NbTiSrBaO₆ [Pmmm, No. 47] was studied in PBE, where its average distance d_avg from Ba to the 12 nearest atoms equals 2.873 Å.